Calculated properties

| crystal | symmetry | theory | formation energy per atom [eV/atom] |
|---|---|---|---|
| Ge2 Sn1 | P-1 | r2SCAN meta-GGA | 0.03 |
| BiAl3Te6 | P1 | r²SCAN+rVV10 | -0.44 |